compound	space group	functional	hole mass (harmonic mean over directions) [m_e]
CaZnPb2As4	I-4	AK13	0.300